Computed values

| compound | system | functional | remark | O K-edge onset energy (σ = 0.25 Mb) [eV] | intensity-weighted mean energy of the O K-edge absorption (528–548 eV) [eV] | energy of the 1st of 3 peaks in the oxygen K-edge X-ray absorption spectrum [eV] | O K-edge XAS peak position (peak 2 of 3) [eV] | energy of the 3rd of 3 peaks in the O K-edge XAS spectrum [eV] |
|---|---|---|---|---|---|---|---|---|
| InGaZnO4 with an amorphous structure | O atom (neighbours Zn at 1.89 Å (which has 4 O), Zn at 1.94 Å (4 O), Ga at 2.01 Å (5 O), In at 2.34 Å (6 O)), defect-free, quenched sample 2, 1 eV broadening, energy scale calibrated to ZnO's measured peak | LAK with a full core hole on r²SCAN geometries | such values missed their lab check; a learned potential made the glass | 532.27 | 538.77 | 533.9 | 537.8 | 543.9 |